When gaseous CoF(CO)3 (name: tricarbonylfluorocobalt) is calculated with B2GP-PLYP-D3(BJ)//ωB97X-D3(BJ) (remark: a ground state's spin is unsure; spin-contaminated), the singlet–triplet electronic energy gap (E$_{S}$ − E$_{T}$) is -0.28 eV.

When gaseous RhMeCl⁺ (triplet, cation of: chloro(methyl)rhodium) is calculated with B2GP-PLYP-D3(BJ)//ωB97X-D3(BJ) (remark: the singlet is spin-contaminated, so the true gap is probably about twice this), the singlet–triplet electronic energy gap (E$_{S}$ − E$_{T}$) is 0.22 eV.